Computed values

compound & case & method & remark & result \\
\hline
m-HfO$_2$(001), aminated, with bridging NH$_2$ and bridging OH densities of 3.8 and 3.8 per nm² respectively & band of the twist of NH2 bonded to two Hf (mixed with the wag of NH2 bonded to two Hf; one mode per cell) at the reacting site after the step N-H* + HfCl4 → N-HfCl3* + HCl, 1.1 nm² cell & PBEsol & not checked against measurements; the product may have lower forms; rough, from few k-points & infrared intensity per cell, sum of the two in-plane polarizations 2.9 km/mol \\
α-quartz SiO2(0001) with 9.7 geminal silanols per nm² & band of the Si-O stretch of OH bonded to Si (the lower in wavenumber of 2 such; one mode per cell), 1.4 nm² cell & PBEsol & not checked against measurements; less sure, as it couples to atoms that were held & surface-normal component of the infrared intensity per cell 400 km/mol \\
β-Si$_3$N$_4$(0001) with NH$_2$ and NH coverages of 6.0 and 6.0 nm⁻² & band of the antisymmetric N-H stretch of NH2 bonded to Mo (mixed with the antisymmetric N-H stretch of weakly hydrogen-bonded NH2 bonded to Si; one mode per cell) at the reacting site after the step N-MoF5* + NH3 → N-MoF4(NH2)* + HF (earlier: MoF6 binds at N-H and loses F as HF; one surface proton had also moved), 1.5 nm² cell & PBEsol & not checked against measurements; the product may have lower forms & surface-normal component of the infrared intensity per cell 11 km/mol \\
OH-terminated amorphous InGaZnO$_4$ (6.9 OH nm⁻²) & band of the O-H stretch of hydrogen-bonded OH bonded to Ga and In (the lower in wavenumber of 2 such; one mode per cell) at the reacting site before the step O-H* + O-SiH2(NEt2)* → (O)2SiH2* + HNEt2 (earlier: SiH2(NEt2)2 binds at O-H and loses NEt2 as HNEt2), 1.2 nm² cell & rev-vdW-DF2 & not checked against measurements; one small patch, and a learned potential made the glass & surface-normal component of the infrared intensity per cell 240 km/mol \\